DFT (LDA) run on Sr₂Ir (I4/mcm) finished: isotropic aggregate V_S = 1.783 km/s, Debye temperature from elastic wave velocities = 196.5 K